Simulation summary

At the TASK level, Pb2GeSSe2 [I4mm, tetragonal] shows a calculated smallest direct gap of 1.611 eV.